First-principles data

W (wolfram) (Im-3m, #229), randomly distributed Ta_W substitutional defects, concentration of 25.0 per 100 host sites by PBEsol -> d_min(Ta–Ta) 2.73 Å, shortest Ta–W distance 2.70 Å, d_min(W–W) 2.68 Å